First-principles data

We ran harmonic transition-state theory on optB88-vdW//rev-vdW-DF2 on the reaction CCHCHCHCHC* → 2 CHCHC* on Si/Ti-terminated C54-TiSi2(131) (axes a < b < c) (remark: the same calculation in rev-vdW-DF2 missed its lab check on barriers) and found that its log10 k_f(200 °C) in s⁻¹ is 1.8, its log10 k_f(300 °C) in s⁻¹ is 3.8, its log10 k_f(400 °C) in s⁻¹ is 5.2 and its log10 of the reverse reaction rate per site in s⁻¹ at unit coverages and 300 °C is 0.8.

When the reaction H2* → 2 H* on Mo(110) precovered with 6.2 I per nm² (1.12 nm² cell) is calculated with harmonic transition-state theory on r2SCAN+rVV10//rev-vdW-DF2 (remark: the same calculation in rev-vdW-DF2 missed its lab check on clean surfaces' barriers), the log10 k_f(200 °C) in s⁻¹ is 13.0, the log10 k_f(300 °C) in s⁻¹ is 13.1, the log10 k_f(400 °C) in s⁻¹ is 13.1, the log10 of the reverse reaction rate per site in s⁻¹ at unit coverages and 300 °C is 3.5 and the log10(reaction probability per collision from the gas) at 300 °C, site blocking by the layer ignored is -0.2.

We ran harmonic transition-state theory on optB88-vdW//rev-vdW-DF2 on SiH₂I₂* dissociation to SiHI₂* + H* on the (112) face of Si-terminated tetragonal WSi₂ carrying 4.8 CH₃ per nm² (1.24 nm² cell) (remark: the same calculation in rev-vdW-DF2 missed its lab check on clean surfaces' barriers; the surface itself rearranges; the layer rearranges into a higher form than its reference, and a lower one may exist) and found that its log10 k_f(200 °C) in s⁻¹ is 2.0, its log10 k_f(300 °C) in s⁻¹ is 3.9, its log10 k_f(400 °C) in s⁻¹ is 5.2, its log10 of the reverse reaction rate per site in s⁻¹ at unit coverages and 300 °C is 2.7 and its log10(reaction probability per collision from the gas) at 300 °C, site blocking by the layer ignored is -9.3.

We ran harmonic transition-state theory on optB88-vdW//rev-vdW-DF2 on the surface reaction Si₃H₈* → SiH₃SiH₂* + SiH₃* on the Si termination of HfSi(210) indexed with b < c < a (remark: the same calculation in rev-vdW-DF2 missed its lab check on barriers; an adsorbate has partly split) and found that its log10 k_f(200 °C) in s⁻¹ is 11.5, its log10 k_f(300 °C) in s⁻¹ is 11.7, its log10 k_f(400 °C) in s⁻¹ is 11.8 and its log10 of the reverse reaction rate per site in s⁻¹ at unit coverages and 300 °C is 7.3.

When the reaction TiCpCl3* → Ti(cyclo[CCHCHCHCH])Cl3* + H* on Al-terminated Al3Ti(110) precovered with 5.0 C2H5 per nm² (1.4 nm² cell) is calculated with harmonic transition-state theory on r2SCAN+rVV10//rev-vdW-DF2 (remark: the same calculation in rev-vdW-DF2 missed its lab check on clean surfaces' barriers; the layer rearranges into a higher form than its reference, and a lower one may exist; may be too fast, as any rise to the separated fragments isn't counted), the log10 k_f(200 °C) in s⁻¹ is -10.6, the log10 k_f(300 °C) in s⁻¹ is -6.6, the log10 k_f(400 °C) in s⁻¹ is -3.8 and the log10(reaction probability per collision from the gas) at 300 °C, site blocking by the layer ignored is -19.9.

We ran harmonic transition-state theory on optB88-vdW//rev-vdW-DF2 on SiH₃Cl* → SiH₂Cl* + H* on the Si-terminated NbSi₂(101̄2) surface with 3.9 N(CH₃)₂/nm² preadsorbed (1.53 nm² cell) (remark: the same calculation in rev-vdW-DF2 missed its lab check on clean surfaces' barriers; an adsorbed state may be short-lived; the layer rearranges into a higher form than its reference, and a lower one may exist) and found that its log10 k_f(200 °C) in s⁻¹ is 8.3, its log10 k_f(300 °C) in s⁻¹ is 8.8 and its log10 k_f(400 °C) in s⁻¹ is 9.1.

When the reaction Rh(EtCp)(cod)* → Rh(EtCp)* + cod* on Rh(111) precovered with 1.3 (EtCp) per nm² (1.57 nm² cell, cod: 1,5-cyclooctadiene) is calculated with harmonic transition-state theory on r2SCAN+rVV10//rev-vdW-DF2 (remark: the same calculation in rev-vdW-DF2 missed its lab check on clean surfaces' barriers; DFT didn't follow the whole path; the slab's lower magnetic state isn't used; may be too fast, as any rise to the separated fragments isn't counted), the log10 k_f(200 °C) in s⁻¹ is -2.2, the log10 k_f(300 °C) in s⁻¹ is 0.6 and the log10 k_f(400 °C) in s⁻¹ is 2.5.

We ran harmonic transition-state theory on r2SCAN+rVV10//rev-vdW-DF2 on the reaction Hf(cyclo[C(CH2)CHCHCHCH])* → Hf* + cyclo[C(CH2)CHCHCHCH]* on Hf/N-terminated HfN(100) (remark: the same calculation in rev-vdW-DF2 missed its lab check on barriers; DFT didn't follow the whole path) and found that its log10 k_f(200 °C) in s⁻¹ is -3.8, its log10 k_f(300 °C) in s⁻¹ is -0.9, its log10 k_f(400 °C) in s⁻¹ is 1.2 and its log10 of the reverse reaction rate per site in s⁻¹ at unit coverages and 300 °C is 7.0.

We ran harmonic transition-state theory on optB88-vdW//rev-vdW-DF2 on the elementary step CH₃CH₂CH₂CH₃* → CH₃CH₂CH₂CH₂* + H* at the Al/Ru-terminated (110) surface of RuAl (remark: the same calculation in rev-vdW-DF2 missed its lab check on barriers) and found that its log10 k_f(200 °C) in s⁻¹ is 5.4, its log10 k_f(300 °C) in s⁻¹ is 6.6, its log10 k_f(400 °C) in s⁻¹ is 7.4, its log10 of the reverse reaction rate per site in s⁻¹ at unit coverages and 300 °C is 7.2 and its log10 of the reaction probability per gas-surface collision at 300 °C is -3.0.

We ran harmonic transition-state theory on rev-vdW-DF2 on the decomposition of surface-bound N₂H₄ to surface-bound NH₂NH and H on Ru(101̄5) with 5.9 coadsorbed C₂H₅ per nm² (1.35 nm² cell) (remark: this method missed its lab check on clean surfaces' barriers; the layer has a lower arrangement that the search missed; the barrier may be too high, as the path starts above the reactants' lowest state; the search may have missed a lower arrangement of the layer) and found that its log10 k_f(200 °C) in s⁻¹ is 5.8, its log10 k_f(300 °C) in s⁻¹ is 6.9 and its log10 k_f(400 °C) in s⁻¹ is 7.7.

When the reaction Rh(CH2CHCH2)(CO)2* → Rh(CH2CHCH2)(CO)* + CO* on Si-terminated MnP-type RhSi(011) (axes b < a < c) precovered with 7.6 Cl per nm² (1.58 nm² cell) is calculated with harmonic transition-state theory on RPBE//rev-vdW-DF2 (remark: the layer rearranges into a higher form than its reference, and a lower one may exist; may be too fast, as any rise to the separated fragments isn't counted; the reactant is unbound in this method, so this means little), the log10 k_f(200 °C) in s⁻¹ is 13.0, the log10 k_f(300 °C) in s⁻¹ is 13.1 and the log10 k_f(400 °C) in s⁻¹ is 13.1.

When (CH₃)₃CNH₂(a) → CH₃C(CH₂)(CH₃)NH₂(a) + H(a) on the Ir(111) surface with a preadsorbed chlorine density of 6.8 atoms/nm² (1.03 nm² cell) is calculated with harmonic transition-state theory on rev-vdW-DF2 (remark: this method missed its lab check on clean surfaces' barriers; may be too fast, as any rise to the separated fragments isn't counted), the log10 k_f(200 °C) in s⁻¹ is 6.9, the log10 k_f(300 °C) in s⁻¹ is 7.8 and the log10 k_f(400 °C) in s⁻¹ is 8.5.

We ran harmonic transition-state theory on optB88-vdW//rev-vdW-DF2 on the reaction Ni(tmeda)Cl2* + Al(N(CH3)2)2* → Ni(tmeda)Cl* + Al(N(CH3)2)2Cl* on Al-terminated NiAl(100) (tmeda: tetramethylethylenediamine) (remark: the same calculation in rev-vdW-DF2 missed its lab check on barriers; the barrier may be far too high, as the path may not begin at the reactant's lowest pose) and found that its log10 of the forward reaction rate per site in s⁻¹ at unit coverages and 200 °C is 0.9, its log10 of the forward reaction rate per site in s⁻¹ at unit coverages and 300 °C is 3.2, its log10 of the forward reaction rate per site in s⁻¹ at unit coverages and 400 °C is 4.8 and its log10 of the reverse reaction rate per site in s⁻¹ at unit coverages and 300 °C is -1.3.

When the reaction Ni(tmeda)* → Ni(CH3N(CH2)CH2CH2N(CH3)CH3)* + H* on Al-terminated Ni2Al3(10-11) (tmeda: tetramethylethylenediamine) is calculated with harmonic transition-state theory on optB88-vdW//rev-vdW-DF2 (remark: the same calculation in rev-vdW-DF2 missed its lab check on barriers), the log10 k_f(200 °C) in s⁻¹ is -0.7, the log10 k_f(300 °C) in s⁻¹ is 1.6, the log10 k_f(400 °C) in s⁻¹ is 3.3 and the log10 of the reverse reaction rate per site in s⁻¹ at unit coverages and 300 °C is -2.5.

When SiH₂Cl₂(ad) → SiH₂Cl(ad) + Cl(ad) on Co/Si-terminated CoSi(100) precovered with CO at 3.4 × 10¹⁴ cm⁻² (1.17 nm² cell) is calculated with harmonic transition-state theory on rev-vdW-DF2 (remark: this method missed its lab check on clean surfaces' barriers; the barrier may be too high, as the path starts above the reactants' lowest state), the log10 k_f(200 °C) in s⁻¹ is 5.9, the log10 k_f(300 °C) in s⁻¹ is 7.1, the log10 k_f(400 °C) in s⁻¹ is 8.0, the log10 of the reverse reaction rate per site in s⁻¹ at unit coverages and 300 °C is 4.9 and the log10(reaction probability per collision from the gas) at 300 °C, site blocking by the layer ignored is 0.0.

When CH₂CCH₂* → CH₂CCH* + H*, Al/Cu-terminated η2-CuAl(001), axes b < c < a is calculated with harmonic transition-state theory on r2SCAN+rVV10//rev-vdW-DF2 (remark: the same calculation in rev-vdW-DF2 missed its lab check on barriers), the log10 k_f(200 °C) in s⁻¹ is -4.5, the log10 k_f(300 °C) in s⁻¹ is -1.4, the log10 k_f(400 °C) in s⁻¹ is 0.8, the log10 of the reverse reaction rate per site in s⁻¹ at unit coverages and 300 °C is 5.1 and the log10 of the reaction probability per gas-surface collision at 300 °C is 0.0.

We ran harmonic transition-state theory on RPBE//rev-vdW-DF2 on the reaction Si3H8* → SiH3SiHSiH3* + H* on Si-terminated PtSi(011) (axes b < a < c) precovered with 3.8 CH3 per nm² (1.58 nm² cell) (remark: the reactant is unbound in this method, so this means little) and found that its log10 k_f(200 °C) in s⁻¹ is 9.0, its log10 k_f(300 °C) in s⁻¹ is 9.5 and its log10 k_f(400 °C) in s⁻¹ is 9.8.

When the reaction SiH₂N(C(CH₃)(NCH₃))(CH₃)* → SiHN(C(CH₃)(NCH₃))(CH₃)* + H* on Ni/Si-terminated NiSi(010) (axes b < a < c) is calculated with harmonic transition-state theory on rev-vdW-DF2 (remark: this method missed its lab check on barriers; the surface itself rearranges; the saddle is mainly another motion than the bond's breaking), the log10 k_f(200 °C) in s⁻¹ is 12.3, the log10 k_f(300 °C) in s⁻¹ is 12.5, the log10 k_f(400 °C) in s⁻¹ is 12.6 and the log10 of the reverse reaction rate per site in s⁻¹ at unit coverages and 300 °C is 9.8.

We ran harmonic transition-state theory on r2SCAN+rVV10//rev-vdW-DF2 on the elementary step SiHCl₃(ads) → SiCl₃(ads) + H(ads) on Ni-terminated δ-Ni₂Si(100) (cell axes b < a < c) at Ni precoverage of 22.9 nm⁻² (1.05 nm² cell) (remark: the same calculation in rev-vdW-DF2 missed its lab check on clean surfaces' barriers; may include the slab's own magnetism; an adsorbed state may be short-lived; it may split as it lands; the saddle is mainly another motion than the bond's breaking; may be too fast, as any rise to the separated fragments isn't counted) and found that its log10 k_f(200 °C) in s⁻¹ is 12.0, its log10 k_f(300 °C) in s⁻¹ is 12.1 and its log10 k_f(400 °C) in s⁻¹ is 12.1.

When CoH(PF₃)₄* ⟶ Co(PF₃)₄* + H* on a 8.1 nm⁻² H-precovered, Si-terminated CoSi₂(111) surface (1.49 nm² cell) is calculated with harmonic transition-state theory on RPBE//rev-vdW-DF2 (remark: the layer has a lower arrangement that the search missed; may be too fast, as any rise to the separated fragments isn't counted; the reactant is unbound in this method, so this means little), the log10 k_f(200 °C) in s⁻¹ is 7.3, the log10 k_f(300 °C) in s⁻¹ is 8.3 and the log10 k_f(400 °C) in s⁻¹ is 9.0.

When CH₃C* dissociation to CH₂C* + H* on the (110) face of Al-terminated D0₂₃ (ZrAl3-type) ZrAl₃ is calculated with harmonic transition-state theory on optB88-vdW//rev-vdW-DF2 (remark: the same calculation in rev-vdW-DF2 missed its lab check on barriers), the log10 k_f(200 °C) in s⁻¹ is 7.1, the log10 k_f(300 °C) in s⁻¹ is 8.0, the log10 k_f(400 °C) in s⁻¹ is 8.6 and the log10 of the reverse reaction rate per site in s⁻¹ at unit coverages and 300 °C is 7.7.

When the surface reaction Si₃H₈_ad → SiH₃SiH₂SiH₂_ad + H_ad on Si-terminated MoSi₂(112) (tetragonal phase) in the presence of 5.6 coadsorbed I per nm² (1.24 nm² cell) is calculated with harmonic transition-state theory on optB88-vdW//rev-vdW-DF2 (remark: the same calculation in rev-vdW-DF2 missed its lab check on clean surfaces' barriers; the surface itself rearranges; the barrier may be far too high, as the path may not begin at the reactant's lowest pose; the layer rearranges into a higher form than its reference, and a lower one may exist; the search may have missed a lower arrangement of the layer), the log10 k_f(200 °C) in s⁻¹ is -0.4, the log10 k_f(300 °C) in s⁻¹ is 1.8 and the log10 k_f(400 °C) in s⁻¹ is 3.3.

We ran harmonic transition-state theory on RPBE//rev-vdW-DF2 on the reaction Al(CH3)2(Cp)* → Al(CH3)(Cp)* + CH3* on Al/Ir-terminated IrAl(110) (remark: an adsorbate's ring lies on the surface, and has nearly left its metal; close to its periodic image, so may depend on the cell's size) and found that its log10 k_f(200 °C) in s⁻¹ is 9.3, its log10 k_f(300 °C) in s⁻¹ is 10.0, its log10 k_f(400 °C) in s⁻¹ is 10.4 and its log10 of the reverse reaction rate per site in s⁻¹ at unit coverages and 300 °C is 5.1.

We ran harmonic transition-state theory on rev-vdW-DF2 on the reaction Al(N(CH3)2)2* → Al(N(CH3)2)* + N(CH3)2* on Al-terminated θ-CuAl2(001) precovered with 13.7 O per nm² (1.46 nm² cell) (remark: this method missed its lab check on clean surfaces' barriers; the surface itself rearranges; the layer rearranges into a lower form than its reference; the layer has a lower arrangement that the search missed; the saddle has no imaginary mode on a rigid slab; counts from the reactant's rearranged layer; may include a further rebuilding of the surface) and found that its log10 k_f(200 °C) in s⁻¹ is 11.5, its log10 k_f(300 °C) in s⁻¹ is 11.8 and its log10 k_f(400 °C) in s⁻¹ is 12.0.